hybrid DFT (HSE06) gives Rb2ZrCl2I4 (space group C2/m, monoclinic) a formation energy per atom of -1.66 eV/atom. DFT (r2SCAN) predicts that HfTiNi3W (space group R3m, rhombohedral) has a formation energy per atom of -0.20 eV/atom.